Simulation summary

With r2SCAN+rVV10, we obtain for the band of the symmetric C-H stretch of CH3 bonded to N (4 modes per cell) at the reacting site after the step O-SiMe3* + ZrCp(NMe2)3 → O-Zr(C5H5)(NMe2)2* + SiMe3(NMe2) (earlier: SiMe3(NMe2) binds at O-H and loses NMe2 as HNMe2) on α-cristobalite SiO$_2$(101) slab bearing 4.9 single silanols (≡Si-OH) per square nanometer of surface (cell area 1.6 nm²) (remark: the product may have lower forms) an average length of the stretching bonds of 1.100 Å and an interatomic force constant along the bond axis, from the Cartesian Hessian of 27.8 eV/Å². With r2SCAN, we obtain for hexagonal Al$_3$Ir in P6$_3$/mmc (Na$_3$As-type, (01$\bar{1}$0)[2$\bar{1}$$\bar{1}$0] shear, other stress components relaxed) a ΔV/V$_0$ at shear strain γ = 1.4% of 0.0 %, a ΔV/V$_0$ at shear strain γ = 3.5% of 0.1 %, a ΔV/V$_0$ at shear strain γ = 7% of 0.4 %, a ΔV/V$_0$ at shear strain γ = 10.5% of 0.9 %, a ΔV/V$_0$ at shear strain γ = 14% of 1.6 % and a ΔV/V$_0$ at shear strain γ = 17.5% of 2.4 %. Calculations on a nickel interstitial (Ni$_{i}$) in cubic indium oxide (charge state +2, 2 unpaired electrons) with PBEsol yield an on-site IFC of Ni (softest axis) of 9.7 eV/Å², an on-site IFC of Ni (intermediate axis) of 9.9 eV/Å² and a largest eigenvalue of the on-site force-constant matrix of Ni of 9.9 eV/Å². Calculations on an O atom (bonded to 2 Ga and 1 Zn; 2.82 Å from the defect) at interstitial H (charge +1; as a hydroxyl; nearest metals Ga at 2.4 Å, Zn at 2.6 Å, Zn at 2.9 Å, Ga at 3.2 Å and Zn at 3.2 Å) in non-crystalline Ga-Zn oxide of metal composition Ga:Zn = 1:1 with LAK on r2SCAN geometries (remark: such values missed their lab check; a learned potential made the glass; includes a lasting rearrangement of the glass) yield a ¹⁷O quadrupole coupling constant (C_Q) of 5.16 MHz. Calculations on a pair made of carbon on the phosphorus site and a phosphorus antisite on the indium site (C$_{P}$–P$_{In}$) in zinc-blende indium phosphide (charge 0, spin 1/2, about Cs symmetry, nucleus: In with 4 P at 2.56 to 2.58 Å, 2.58 Å from the atom with the most spin) with PBEsol on HSE06 geometries (remark: the isotropic part lacks core polarization) yield an indium-115 isotropic HFC constant of 230 MHz and a b(¹¹⁵In) (A∥ = a + 2b) of 10.4 MHz. Calculations on a C atom (bonded to 3 H and Al; one of 2 alike) of intact adsorbed AlMe2(OiPr) on bare Si(100) slab with p(2×2) dimer buckling (surface concentration Γ = 0.85 nm⁻²) with r2SCAN ΔSCF on r2SCAN+rVV10 geometries (remark: not checked against measurements; at best metastable, as a reacted form is lower) yield an initial-state part of the C 1s shift (relative to C bonded to 3 H and Al in gaseous AlMe2(OiPr)) of 0.26 eV. With r2SCAN, we obtain for interstitial O at the As core of the Frank partial of vacancy type in GaAs in F-43m (Burgers vector 1/3⟨111⟩, line along ⟨110⟩, fault plane (111), lowest core structure found, one defect per 16.0 Å of line) (remark: not checked against measurements) a core-site defect level (+2/0) above bulk E$_v$ of 0.23 eV. Calculations on Ru(acac)2(CO)2 adsorbed on Ru(0001) precovered with 13.2 Al per nm² (1.59 nm² cell, acac: acetylacetonate) with rev-vdW-DF2 (remark: the surface itself rearranges; the search may have missed a lower arrangement of the layer) yield a total net Bader charge summed over the adsorbate atoms of -4.93 e and an adsorbate-induced work function change of -0.46 eV. Calculations on perovskite BaTiO3 with 1 Ga for Ti and 1 Ta for Ti in 8 formula units (lowest arrangement found, stress-free, space group Cm, pseudocubic axes a ≤ b ≤ c) with PBEsol (remark: not checked against measurements) yield a lattice parameter a of 3.988 Å, a b of 3.988 Å, a unit cell parameter c of 4.016 Å, a V$_{cell}$/Z of 63.87 Å³, an avg. ∠M–X–M (X = anion linking MX₆ octahedra) of 174.7 degrees and a maximum lattice angle deviation from 90° of 0.1 degrees. With harmonic transition-state theory on RPBE//rev-vdW-DF2, we obtain for the bond scission of adsorbed CH$_3$NH$_2$ that gives CH$_2$NH$_2$* and H* on platinum (111) a lg(k$_{fwd}$/s⁻¹) at 200 °C of 0.1, a lg(k$_{fwd}$/s⁻¹) at 300 °C of 2.2, a lg(k$_{fwd}$/s⁻¹) at 400 °C of 3.7, a common logarithm of the rate constant of the back reaction in s⁻¹ per site, at 300 °C and unit coverages of 3.3 and a log10 of the reactive sticking coefficient at 300 °C of -9.6. With HSE06 on r2SCAN geometries, we obtain for an O atom (bonded to 1 In and 3 Zn; 3.06 Å from the defect) at an O vacancy holding two H (charge 0; as two H on metals; the missing O was bonded to 1 In and 3 Zn; nearest metals Zn at 1.9 Å, Zn at 2.0 Å, In at 2.1 Å, Zn at 2.7 Å and Zn at 2.9 Å) in non-crystalline In-Zn oxide of metal composition In:Zn = 1:2 (remark: such values missed their lab check; a learned potential made the glass) a ¹⁷O quadrupole coupling constant (C_Q) of 1.55 MHz. With DD-PBE0 on HSE06 geometries, we obtain for a pair made of silicon on the hafnium site and a nitrogen interstitial (Si$_{Hf}$–N$_{i}$) in monoclinic hafnium oxide (charge +2, spin 1/2, about C1 symmetry, nucleus: Hf with 7 O at 1.99 to 2.26 Å, 3.2 Å from the atom with the most spin) an integrated spin magnetization in the atom's Voronoi volume of 0.003 electrons.